First-principles data

r²SCAN+rVV10 gives Cr3Te4 in C2/m a second-order elastic constant C11 of 92.6 GPa, a second-order elastic constant C12 of 34.6 GPa, a second-order elastic constant C13 of 31.7 GPa, a second-order elastic constant C22 of 102 GPa, a second-order elastic constant C23 of 42.4 GPa and a second-order elastic constant C33 of 100 GPa.